Simulation summary

r2SCAN+U predicts that MoCdF<sub>6</sub> [R-3, no. 148] has a ρ of 4.53 g/cm³ and an E<sub>compound</sub> − E<sub>competing</sub> phases of -19 meV per atom.

r²SCAN gives calcium silicofluoride [Fm-3m, no. 225] a ρ of 2.48 g/cm³, an E<sub>compound</sub> − E<sub>competing</sub> phases of -60 meV per atom and an energy of cohesion of 5.27 eV atom⁻¹. In experiments on CaSiF6 (phase not stated), the density is 2.66 g/cm³ (291 K).

r2SCAN+rVV10 predicts that Tl3GeTe3 [P-1] (no spin) has a ρ of 7.33 g/cm³ and an energy of cohesion of 2.92 eV atom⁻¹. Measurements on Tl3GeTe3 (triclinic, P-1) find a density of 7.68 g/cm³ (calculated from X-ray cell).

GGA-PBE gives Ta<sub>5</sub>Si<sub>2</sub>B [Fmmm, no. 69] a ρ of 13.35 g/cm³, an E<sub>compound</sub> − E<sub>competing</sub> phases of 22 meV per atom, an energy of cohesion of 7.63 eV atom⁻¹ and a density of states at the Fermi level of 0.21 per eV per atom.

r²SCAN predicts that monazite-type calcium sulphate has a ρ of 3.17 g/cm³, an E<sub>compound</sub> − E<sub>competing</sub> phases of 14 meV per atom and an energy of cohesion of 5.11 eV atom⁻¹. Measurements on CaSO4 (Cmcm) find a cohesive energy of 2887.8 kJ/mol (298 K, standard enthalpy of atomisation). Measurements on CaSO4 (orthorhombic, Cmcm) find a density of 2.96 g/cm³ (298 K).

r²SCAN predicts that TaPbF<sub>7</sub> [P2<sub>1</sub>/m, no. 11] has a ρ of 7.12 g/cm³, an E<sub>compound</sub> − E<sub>competing</sub> phases of -83 meV per atom and an energy of cohesion of 5.13 eV atom⁻¹.

r2SCAN+rVV10 predicts that Dy<sub>3</sub>B<sub>8</sub>S<sub>11</sub>Cl<sub>3</sub> [P2<sub>1</sub>/m, no. 11] has a ρ of 3.38 g/cm³ and an E<sub>compound</sub> − E<sub>competing</sub> phases of 28 meV per atom.

r²SCAN gives MgCs<sub>2</sub>Ge<sub>4</sub> [Fddd, no. 70] a ρ of 3.54 g/cm³, an E<sub>compound</sub> − E<sub>competing</sub> phases of 92 meV per atom and an energy of cohesion of 2.84 eV atom⁻¹.

DFT-LDA gives YNi2Zn2 [I4/mmm] a ρ of 7.54 g/cm³ and a density of states at the Fermi level of 0.51 per eV per atom.

r2SCAN+U predicts that MnCuCa<sub>2</sub>O<sub>5</sub> [Pmmm, no. 47] has a ρ of 4.51 g/cm³ and an E<sub>compound</sub> − E<sub>competing</sub> phases of 86 meV per atom.

rev-vdW-DF2 gives WTeSe [R3m, no. 160] a ρ of 9.37 g/cm³ and an E<sub>compound</sub> − E<sub>competing</sub> phases of 46 meV per atom.

r²SCAN predicts that ZrPbS<sub>2</sub> [P6<sub>3</sub>/mmc, no. 194] (without spin polarization) has a ρ of 6.35 g/cm³, an energy of cohesion of 4.87 eV atom⁻¹ and a density of states at the Fermi level of 0.54 per eV per atom.

r2SCAN+rVV10 gives gadolinium niobate [C2/c, no. 15] a ρ of 6.93 g/cm³, an E<sub>compound</sub> − E<sub>competing</sub> phases of -117 meV per atom and an energy of cohesion of 7.21 eV atom⁻¹.

r²SCAN gives AlCu<sub>6</sub>K<sub>6</sub>F<sub>21</sub> [R-3, no. 148] a ρ of 3.89 g/cm³, an E<sub>compound</sub> − E<sub>competing</sub> phases of 14 meV per atom and an energy of cohesion of 4.04 eV atom⁻¹.

r²SCAN gives Mn4Si3C [P-43m] a ρ of 3.78 g/cm³, an energy of cohesion of 3.79 eV atom⁻¹ and a density of states at the Fermi level of 0.499 per eV per atom.

r2SCAN+rVV10 gives A-type yttrium(III) oxide a ρ of 5.59 g/cm³, an E<sub>compound</sub> − E<sub>competing</sub> phases of 41 meV per atom and an energy of cohesion of 7.33 eV atom⁻¹. Experimentally, Y2O3 (cubic, Ia-3) has a cohesive energy of 7.2726 eV per atom (0 K). Experimentally, Y2O3 (cubic, Mn2O3 type, Ia-3) has a density of 5.01 g/cm³ (X-ray cell dimensions).

r2SCAN+rVV10 gives Cu4NbS4Cl [P21] a ρ of 4.47 g/cm³, an E<sub>compound</sub> − E<sub>competing</sub> phases of 29 meV per atom and an energy of cohesion of 4.35 eV atom⁻¹.

r²SCAN gives IrCo<sub>5</sub>Fe<sub>2</sub> [I4/mmm, no. 139] a ρ of 10.48 g/cm³, an E<sub>compound</sub> − E<sub>competing</sub> phases of 34 meV per atom, an energy of cohesion of 5.09 eV atom⁻¹ and a density of states at the Fermi level of 0.77 per eV per atom.

r2SCAN+U predicts that PtFeLi<sub>3</sub>O<sub>5</sub> [C2/m, no. 12] has a ρ of 6.28 g/cm³ and an E<sub>compound</sub> − E<sub>competing</sub> phases of 51 meV per atom.

GGA-PBE gives Pd3Pb2S2 [Cmmm] a ρ of 8.53 g/cm³, an E<sub>compound</sub> − E<sub>competing</sub> phases of 133 meV per atom, an energy of cohesion of 3.60 eV atom⁻¹ and a density of states at the Fermi level of 0.26 per eV per atom. When Pd3Pb2S2 (laflammeite, monoclinic) is measured, the density is 9.41 g/cm³ (natural mineral, calculated from X-ray cell).

r2SCAN+U predicts that PuCrBa<sub>2</sub>O<sub>6</sub> [Fm-3m, no. 225] has a ρ of 7.78 g/cm³ and an E<sub>compound</sub> − E<sub>competing</sub> phases of -32 meV per atom.

r2SCAN+U predicts that V<sub>2</sub>LiOF<sub>7</sub> [Imm2, no. 44] has a ρ of 3.32 g/cm³ and an E<sub>compound</sub> − E<sub>competing</sub> phases of 67 meV per atom.

GGA-PBEsol gives Pd<sub>6</sub>YLa [Fm-3m, no. 225] a ρ of 10.41 g/cm³ and a density of states at the Fermi level of 0.28 per eV per atom.

r²SCAN gives Hf2Zr2Al3 [P6/mmm] a ρ of 7.61 g/cm³, an E<sub>compound</sub> − E<sub>competing</sub> phases of -11 meV per atom, an energy of cohesion of 5.47 eV atom⁻¹ and a density of states at the Fermi level of 0.37 per eV per atom.